Simulation summary

[HSE06] N-decorated V_O near the interface between the (100) face of orthorhombic HfO₂ and amorphous SiO₂, d = 0.3 Å from interface 1, in the o-HfO₂ region (remark: one site in one model; a metastable level; the defect moves or rebonds away from this site; includes a wider rearrangement of the stack; this method missed its lab check): ε(+5/+4) above the valence band of orthorhombic-phase HfO₂ = 2.31 eV, ε(+4/+3) above the valence band of orthorhombic-phase HfO₂ = 2.20 eV, ε(+3/+2) above the valence band of orthorhombic-phase HfO₂ = 2.18 eV